DFT results

Cd9Al2Zn13O24 (Cm), close pair
functional: r2SCAN+rVV10
remark: doubtful: the reference from which the result counts may be unsound
interaction energy of the pair (negative for attraction): 0.860 eV

hexagonal Bi2Si3O9 (P63/m)
functional: r2SCAN+rVV10
computed widest gap near the Fermi level: 4.400 eV
computed gap between filled and empty levels: 4.400 eV

hexagonal BaMo6Te6 (P-6), In_{Mo} center (site 1 of 2), 1/12 substitution
functional: HSE06
computed widest gap near the Fermi level: 0.592 eV

UPO4Cl (Cmcm), (001) surface, 7.0 Å film
functional: PBEsol+U
ionization potential: 6.55 eV

PdTaF6, two-dimensional crystal
functional: r2SCAN
lattice constant a: 5.011 Å
lattice constant b: 5.840 Å
height between the outermost atoms: 3.085 Å

Bi2Te3 (Pnma), sheet, 2 layers
functional: LDA
hole mass (harmonic mean over directions): 0.612 m_e

tetragonal Sc3Rh2Al (P4/mmm), neutral Rh_{Sc} center (next to 4 Al, 4 Rh and 6 Sc), 24-atom simulation cell
functional: r2SCAN
density of states within about 0.4 eV of the Fermi level: 0.509 states/eV per atom

orthorhombic ordered MoS1.5Se0.5 (Pmc21), neutral Va_{S} center (site 2 of 3), 24-atom host supercell, chemical potentials taken from the elemental phases
functional: PET-MAD-S 1.6+D3(BJ) (machine-learned potential)
defect formation energy: 3.09 eV

D019 Mg3Y, neutral Mg_{Y} center, 24-atom simulation cell
functional: LDA
density of states within about 0.4 eV of the Fermi level: 0.743 states/eV per atom

hexagonal SrHf3As4 (P63/mmc), neutral Va_{As} center (next to 3 Hf and 3 Sr), 48-atom host supercell, chemical potentials taken from the elemental phases
functional: r2SCAN+D3(BJ)
defect formation energy: 3.54 eV

triclinic Fe5Ni4Ir2Ga (P1)
functional: PET-OMat-S (machine-learned potential)
volume: 12.2 Å³ per atom

orthorhombic AgCuNiSn (Ama2), (010) surface, 8.9-Å-thick slab
functional: r2SCAN
remark: doubtful
density of states within about 0.2 eV of the Fermi level: 0.478 states/eV per atom